{"formula": "the gas-phase protolysis NbCl3I2 + HI → NbCl2I3 + HCl", "xc": "ωB97M-V//ωB97X-D3(BJ)", "Eckart tunneling factor at the highest transition state (100 °C)": 1.3, "Eckart tunneling factor at the highest transition state (200 °C)": 1.2, "Eckart tunneling factor at the highest transition state (300 °C)": 1.1, "Eckart tunneling factor at the highest transition state (400 °C)": 1.1}